| Formula | System | Theory | Remark | Result |
|---|---|---|---|---|
| freestanding (100)-oriented ZrO2 thin film 6 cation layers thick, cut from the ferroelectric orthorhombic Pca2_1 phase | biaxially strained by +1.5%, bare surfaces, polar axis [001] | r2SCAN+rVV10 | not checked against measurements; it may have no barrier to the lower form; only metastable | ⟨q_Bader⟩ of cations in cation layer 1 (surface layer = 1, average of both faces) 2.61 e; ⟨q_Bader⟩ of cations in cation layer 2 (surface layer = 1, average of both faces) 2.68 e; ⟨q_Bader⟩ of cations in cation layer 3 (surface layer = 1, average of both faces) 2.68 e |
| free-standing HfO2 slab (parent phase: monoclinic P21/c, orientation: (111), cation layers: 5) | +3% equibiaxial strain, adsorbate-free | r2SCAN+rVV10 | not checked against measurements | ⟨q_Bader⟩ of cations in cation layer 1 (surface layer = 1, average of both faces) 2.62 e; ⟨q_Bader⟩ of cations in cation layer 2 (surface layer = 1, average of both faces) 2.66 e; ⟨q_Bader⟩ of cations in cation layer 3 (surface layer = 1, average of both faces) 2.66 e |
| unsupported (100) nanosheet comprising 2 cationic layers of antipolar Pbca-Hf0.5Zr0.5O2 | indices in the a, b, c = 10.0, 5.2, 5.1 Å setting, Hf/Zr alternating plane by plane, adsorbate-free | r2SCAN+rVV10 | not checked against measurements | ⟨q_Bader⟩ of cations in cation layer 1 (surface layer = 1, average of both faces) 2.56 e |